Calculated properties

We ran PBE+D3(BJ) on Ga3Al3As5Sb (No. 8) (+2% (001) biaxial strain) and found that its directionally averaged hole effective mass (harmonic mean) is 0.118 mₑ, its E_strained − E_unstrained is 8.394 meV per atom and its average of the two in-plane principal stresses (tension taken as positive) is 2.760 GPa.
We ran GGA-PBEsol on SnGeSi2O8 (Cmmm) (at 5 GPa) and found that its directionally averaged hole effective mass (harmonic mean) is 1.303 mₑ.
When GaAlN2 (P3m1) is calculated with r²SCAN, the directionally averaged hole effective mass (harmonic mean) is 0.702 mₑ.
When ordered W0.5Mo0.5O3 (No. 103) (+2% (110) biaxial strain) is calculated with LAK (remark: doubtful), the directionally averaged hole effective mass (harmonic mean) is 2.544 mₑ.
We ran r2SCAN+rVV10 on monoclinic potassium hexabromostannate (remark: doubtful) and found that its directionally averaged hole effective mass (harmonic mean) is 4.064 mₑ.
We ran GGA-PBE on AgCu3O2 (No. 64) (+2% (001) biaxial strain) and found that its directionally averaged hole effective mass (harmonic mean) is 0.448 mₑ.
We ran GGA-PBEsol on Ga3PAs2 (No. 36) (same cell size and shape as Al3PAs2) and found that its directionally averaged hole effective mass (harmonic mean) is 0.137 mₑ.
We ran GGA-PBEsol on Pb3Ti2SiO9 (No. 123) and found that its directionally averaged hole effective mass (harmonic mean) is 0.405 mₑ.
When ordered LiTa0.5Nb0.5O3 (No. 148) (+2.4% (0001) biaxial strain) is calculated with GGA-PBE, the directionally averaged hole effective mass (harmonic mean) is 1.865 mₑ.
We ran GGA-PBEsol on ordered MgS0.8Se0.2 (No. 44) and found that its directionally averaged hole effective mass (harmonic mean) is 0.772 mₑ.
When HfSn3O8 (No. 21) (-0.75% (001) biaxial strain) is calculated with GGA-PBEsol (remark: doubtful), the directionally averaged hole effective mass (harmonic mean) is 2.827 mₑ.
When perovskite barium zirconium sulfide is calculated with GGA-PBE, the directionally averaged hole effective mass (harmonic mean) is 0.362 mₑ.
When Se (P3121) (+2% uniaxial strain along [11-20]) is calculated with DFT-LDA, the directionally averaged hole effective mass (harmonic mean) is 0.175 mₑ, the E_strained − E_unstrained is 0.764 meV per atom and the longitudinal stress in uniaxial tension (+) or compression (−) is 0.552 GPa. Experiment gives unstrained Se (trigonal, P3121) a hole mass of 1.4 m_e (density-of-states).
We ran GGA-PBEsol on ordered Hf0.5Zr0.25Ti0.25O2 (No. 10) (uniaxial strain ∥ [001]: +1.5%) and found that its directionally averaged hole effective mass (harmonic mean) is 2.080 mₑ, its E_strained − E_unstrained is 1.077 meV per atom and its longitudinal stress in uniaxial tension (+) or compression (−) is 2.053 GPa.
When Hf2ZrSnO8 (No. 1) (uniaxial strain ∥ [001]: +0.8%) is calculated with r²SCAN (remark: doubtful), the directionally averaged hole effective mass (harmonic mean) is 2.742 mₑ.
When CsBr2Cl (P4/mmm) is calculated with GGA-PBEsol (remark: doubtful), the directionally averaged hole effective mass (harmonic mean) is 2.295 mₑ.
We ran GGA-PBEsol on cubic BaTiO3 (Pm-3m) (-4.5% biaxial strain in the (001) plane, other dimensions held) (remark: doubtful) and found that its directionally averaged hole effective mass (harmonic mean) is 1.089 mₑ.
When ScAsSe2Te (No. 160) is calculated with PBE+D3(BJ) (remark: doubtful: the gap is so narrow that the bands may be inverted), the directionally averaged hole effective mass (harmonic mean) is 0.128 mₑ.
We ran DFT-LDA on ordered Ba0.5Sr0.5ZrO3 (No. 25) (remark: doubtful) and found that its directionally averaged hole effective mass (harmonic mean) is 1.281 mₑ.
When ordered K0.5Li0.5TaO3 (No. 5) is calculated with GGA-PBEsol, the directionally averaged hole effective mass (harmonic mean) is 1.605 mₑ.
We ran DFT-LDA on ordered Cs0.5Rb1.5Se3 (No. 8) (-4.5% (001) biaxial strain, out-of-plane dimension fixed) and found that its directionally averaged hole effective mass (harmonic mean) is 0.992 mₑ.
We ran r²SCAN on ordered Cs0.5Li1.5S (No. 164) (-2% (0001) biaxial strain) (remark: doubtful) and found that its directionally averaged hole effective mass (harmonic mean) is 2.438 mₑ.
We ran GGA-PBE on magnesium germanium nitride (No. 156) (same cell size and shape as MgSiN2) (remark: doubtful) and found that its directionally averaged hole effective mass (harmonic mean) is 0.685 mₑ.
We ran BLYP on CsPt2Se3 (No. 166) (same cell size and shape as CsPt2S3) (remark: doubtful) and found that its directionally averaged hole effective mass (harmonic mean) is 1.359 mₑ.
We ran GGA-PBE on Lu2NbVO8 (No. 82) (remark: doubtful) and found that its directionally averaged hole effective mass (harmonic mean) is 2.509 mₑ.
When PbSrTi2O6 (No. 99) is calculated with PBE+U, the directionally averaged hole effective mass (harmonic mean) is 1.496 mₑ.
When cinnabar mercury telluride is calculated with GGA-PBEsol, the directionally averaged hole effective mass (harmonic mean) is 0.680 mₑ, the shear modulus (VRH average) is 15.25 GPa, the Hill-averaged Young's modulus is 39.55 GPa, the elastic constant C11 is 48.94 GPa and the elastic constant C12 is 17.24 GPa. In experiments on HgTe (F-43m), the hole mass is 0.5 m_e (density-of-states), the shear modulus is 14.6 GPa (290 K, Hill average from single-crystal stiffnesses) and the Young's modulus is 39.4 GPa (290 K, Hill average from single-crystal stiffnesses).
When ScCu2GaO4 (P-3m1) is calculated with r²SCAN (remark: doubtful), the directionally averaged hole effective mass (harmonic mean) is 1.289 mₑ.
We ran GGA-PBE on β-cristobalite silica (No. 227) (remark: doubtful) and found that its directionally averaged hole effective mass (harmonic mean) is 1.589 mₑ.
When InBN2 (No. 156) is calculated with PW91, the directionally averaged hole effective mass (harmonic mean) is 0.346 mₑ.
We ran r²SCAN on WGeO4 (No. 52) (remark: doubtful) and found that its directionally averaged hole effective mass (harmonic mean) is 3.513 mₑ.
When Mg4TeSe3 (R3m) (-3% biaxial strain in the (0001) plane) is calculated with GGA-PBE, the directionally averaged hole effective mass (harmonic mean) is 0.464 mₑ, the E_strained − E_unstrained is 12.84 meV per atom and the average of the two in-plane principal stresses (tension taken as positive) is -2.458 GPa.